compound	symmetry	system	functional	work function Φ [eV]
BaAl2Ge2	I4/mmm	(104) surface	PBEsol	3.50
LuRh2In(210) surface	Fm-3m, #225	-	r²SCAN	3.66
NbRuB(311) surface	Pmma, #51	-	r²SCAN	4.48
TiW3(01-18) surface	R-3m, #166	-	r²SCAN	4.82